## Fe3Si4 (C2/m), (010) surface, ending in Fe3Si4 over Fe3Si4
DFT (r2SCAN) results
moment within spheres of topmost atoms (Fe): 2.46 μB